Computed values

[DFT-LDA] HgPbS2 (space group P-6m2, no. 187) (remark: doubtful: it includes the strain energy of another functional's geometry): formation energy = -0.17 eV/atom
[revPBE+D3(BJ)] Sn3CO8 (space group Cmmm, no. 65) (remark: doubtful: it includes the strain energy of another functional's geometry): formation energy = -0.75 eV/atom
[GGA-PBE] Ga2ZnO4 (space group R3m): formation energy = -1.67 eV/atom
[PET-OMat-S (machine-learned potential)] BiCd3NAs2 (space group P-6m2, no. 187): formation energy = 0.29 eV/atom
[SevenNet-l3i5 (machine-learned potential)] ordered Mg0.375Zn0.625O (space group Pm, no. 6), Pm site ordering, fraction of unlike pairs = 42%: formation energy = -1.89 eV/atom
[GGA-PBEsol] ordered YSc0.5In0.5N2 (space group I4/mmm, no. 139) (remark: doubtful: it includes the strain energy of another functional's geometry): formation energy = -1.35 eV/atom
[PET-OMat-S (machine-learned potential)] CSi9 (space group Imm2): formation energy = 0.11 eV/atom
[r²SCAN] Rb2SiBrI5 (space group I4mm, no. 107): formation energy = -1.12 eV/atom